Computed values

Task: estimate the PBEsol result for As1 In2 Sb1 (P-4m2, #115) (remark: doubtful).
Answer: mass density 5.639 g/cm³

Q: What does r²SCAN give for Ag1 Au1 Ta3 (I4mm, #107)?
A: The mass density is 16.07 g/cm³, the mean distance to the closest neighbouring atom is 2.827 angstrom, the mean separation ⟨d⟩ between gold and its 14 closest neighbors is 3.023 angstrom and the mean separation ⟨d⟩ between silver and its 14 closest neighbors is 3.027 angstrom.

Task: estimate the r²SCAN result for Ta2GaC MAX phase (P63/mmc, #194).
Answer: mass density 13.01 g/cm³, mean distance to the closest neighbouring atom 2.333 angstrom, a 3.107 angstrom, length of lattice vector c 13.55 angstrom and shortest Ga nearest-neighbor distance 2.804 angstrom
As measured, Ta2GaC (P63/mmc) has a density of 13.05 g/cm³ (theoretical density from lattice parameters) and a = 3.1, c = 13.57 Å (MAX phase).

Task: estimate the r²SCAN result for Ca1 O6 Sn2 Sr1 (Imm2, #44).
Answer: mass density 5.936 g/cm³, mean distance to the closest neighbouring atom 2.124 angstrom, a 5.687 angstrom, b-axis lattice constant 7.974 angstrom, length of lattice vector c 5.688 angstrom and mean bond length between the Sr site and its 5 nearest neighbours 2.554 angstrom